crystal & symmetry & system & theory & remark & lowest zone-center optical phonon frequency (negative if imaginary) [cm^-1] \\
\hline
O3-CrLiO$_{2}$ & - & uniaxial strain ∥ [0001]: -0.8% & rigid-ion Morse (force field) & not the ground state & 272.8 \\
AuCuK$_{2}$I$_{6}$ & I4/mmm & - & PET-MAD-S 1.6 (machine-learned potential) & - & -37.17 \\
CsPo & P6$_{3}$/mmc & - & PBEsol & - & 43.97 \\
Bi$_{2}$CaHg$_{2}$Na$_{2}$ & R$\bar{3}$m & - & vdW-DF-C09 & - & 42.17 \\
Zn$_{2}$MgCl$_{6}$ & C2/m & - & rVV10 & - & 57.35 \\
TlAuSe & P4/nmm & - & rev-vdW-DF2 & - & -50.54 \\
PbH$_{3}$BrClF & Pnma & 4 GPa & rVV10 & - & 24.35 \\
C$_{6}$H$_{2}$F$_{4}$ & P2$_{1}$/c & 6 GPa & rVV10 & - & 62.18 \\
CrTiZr$_{2}$N$_{4}$ & Imma & - & SevenNet-l3i5 (machine-learned potential) & - & -65.06 \\
Ni$_{5}$Fe & Cmmm & - & EAM (force field) & - & 186.3 \\
PbCdSSe & R3m & - & PET-OMAD-S (machine-learned potential) & - & 65.02 \\
La$_{2}$MgCaO$_{5}$ & Immm & - & PBEsol & - & -158.5 \\
SbB$_{4}$N$_{5}$ & I$\bar{4}$ & - & PBEsol & doubtful & 125.9 \\
V$_{2}$NbWC$_{3}$ & R3m & - & MACE-MPA-0 (machine-learned potential) & - & 68.48 \\
Ir$_{3}$Si$_{2}$ & P$\bar{3}$m1 & - & MACE-MPA-0 (machine-learned potential) & - & 129.1 \\
PdHf$_{2}$Si$_{2}$ & C2/m & - & PBEsol & - & 91.94 \\
RhRbS$_{2}$ & R3m & - & PET-OMAD-S (machine-learned potential) & - & 82.27 \\
TiNiSi3 & Cmmm & - & MACE-MPA-0 (machine-learned potential) & - & 58.24 \\
AlCr$_{6}$P & Pm$\bar{3}$ & - & HSEsol & - & 199.0 \\
ZrK$_{2}$PoO$_{6}$ & Fm$\bar{3}$m & - & PET-MAD-S 1.6 (machine-learned potential) & - & 95.86 \\
Cu$_{3}$Rh$_{5}$ & Cmmm & - & MACE-MPA-0 (machine-learned potential) & - & 82.88 \\
FeBa$_{2}$H$_{6}$ & Fm$\bar{3}$m & - & PET-OMat-S (machine-learned potential) & - & 99.16 \\
AlZr$_{3}$C & Pm$\bar{3}$m & - & PBEsol & - & 179.2 \\
InAu$_{5}$ & P4/mmm & - & PET-OMat-S (machine-learned potential) & - & 34.04 \\
ZnNaK$_{2}$F$_{6}$ & I4/m & - & PET-MAD-S 1.6 (machine-learned potential) & doubtful & 21.02 \\
C$_{10}$H$_{6}$N$_{4}$O$_{4}$ & Fmmm & - & PET-MAD-S 1.6+D3(BJ) (machine-learned potential) & - & 90.38 \\
Cu$_{2}$PbO$_{2}$ & I4$_{1}$/amd & - & PBEsol+U & - & -167.8 \\
NiTa$_{4}$ & I4/m & - & MACE-MPA-0 (machine-learned potential) & - & 80.43 \\
MoPbSe$_{4}$ & P$\bar{1}$ & - & PBEsol & - & 26.15 \\
AgLi$_{2}$AsI$_{6}$ & R$\bar{3}$ & - & MACE-MPA-0 (machine-learned potential) & - & 25.28 \\
BaCa2ZnSi2O8 & P-3m1 & - & SevenNet-0 (machine-learned potential) & - & -176.6 \\
Ta5MoCo4 & P4/mmm & - & EAM (force field) & - & 51.80 \\